Within transition-state theory on rev-vdW-DF2//r²SCAN+rVV10, the reaction [C5H7O2]* + Hf(NMe2)4 → NMe2* + [C5H7O2]Hf(NMe2)3* (Hf(NMe2)4 = tetrakis(dimethylamido)hafnium) at a full inhibitor layer of acetylacetone (enol) (bound by Hacac → C5H7O2* + ½ H2; 3.4 per nm²), less one molecule per cell, on clean (100) surface of TiN (cell footprint 1.78 nm², gas pressure set to 10 Pa) (remark: not checked against measurements; with estimated vibrations) is found to have an Arrhenius activation energy of the reaction from the adsorbed state at 250 °C of 1.72 eV, a lg(k/s⁻¹) for the reaction starting from the adsorbed state, 250 °C of -8.7 and a log10 of the forward turnover frequency in s⁻¹ at 250 °C, neglecting the reverse reaction of -19.8.
an isolated pair of neutral F and V atoms (lowest electronic state found, classical scattering by the repulsive part of the potential, by centre-of-mass energy) was studied in scalar-relativistic CCSD(T) (remark: not checked against measurements), where its σMT(E = 100 eV) equals 2.16 Å², its σMT(E = 300 eV) equals 1.25 Å² and its σMT(E = 1000 eV) equals 0.617 Å².